| formula | symmetry | functional | result |
|---|---|---|---|
| Sr$_{3}$Cu$_{4}$Sn$_{4}$ | I$\bar{4}$3m, no. 217 | r2SCAN meta-GGA | states at Fermi level with spin-orbit coupling 0.43 per eV per atom |
| NiPt$_{6}$Cu$_{2}$ | Fmmm, no. 69 | r2SCAN meta-GGA | states at Fermi level with spin-orbit coupling 0.86 per eV per atom; cohesive energy with spin-orbit coupling 4.91 eV/atom |
| Cs$_{2}$TlF$_{6}$ | Fm$\bar{3}$m, no. 225 | r2SCAN meta-GGA | states at Fermi level with spin-orbit coupling 0.84 per eV per atom |
| Fr$_{2}$InAmI$_{6}$ | Fm$\bar{3}$m, no. 225 | r²SCAN+rVV10 | states at Fermi level with spin-orbit coupling 0.54 per eV per atom |
| KAgPuSeS2 | P21/m | r²SCAN+rVV10 | states at Fermi level with spin-orbit coupling 0.35 per eV per atom |
| V$_{6}$RuIr$_{5}$ | Cmmm, no. 65 | r2SCAN meta-GGA | states at Fermi level with spin-orbit coupling 0.98 per eV per atom; cohesive energy with spin-orbit coupling 5.98 eV/atom |
| Ba2Au3In4Bi | P-4m2 | r2SCAN meta-GGA | states at Fermi level with spin-orbit coupling 0.41 per eV per atom |
| TiAuGa | Cmcm, no. 63 | r2SCAN meta-GGA | states at Fermi level with spin-orbit coupling 0.37 per eV per atom |